First-principles data

crystal  space group  method  volume [Å³ per atom]
orthorhombic Ba2 Ga1 Pd2  Immm  r²SCAN  27
Cs2RbCrCl6  Fm-3m  r2SCAN+U+rVV10  31